DFT results

Compound & Symmetry & Method & V/N [Å3/atom] \\
\hline
orthorhombic ScZr$_2$Rh$_2$ & #63 & r2SCAN & 18.3 \\